According to r2SCAN, tetragonal Pd4 Pt2 Ti1 Zr1 (P4/mmm, no. 123) has an enthalpy of mixing ΔH_mix from the P4/mmm end members ZrPtPd₂ and TiPtPd₂ of 5.039 meV/atom.
According to r²SCAN+SOC, tetragonal Pd8 Pt4 Ti3 Zr1 (I4/mmm, no. 139) has an enthalpy of mixing ΔH_mix from the P4/mmm end members ZrPtPd₂ and TiPtPd₂ of 4.218 meV/atom.